rev-vdW-DF2 predicts that H adatom on the Ru(0001) surface with an initial C<sub>2</sub>H<sub>5</sub> areal density of 4.9 nm⁻² (supercell area of 1.02 nm²) (remark: the layer has a lower arrangement that the search missed; the search may have missed a lower arrangement of the layer) has a d<sub>min</sub>(H–Ru), adsorbate H to surface Ru of 1.88 Å.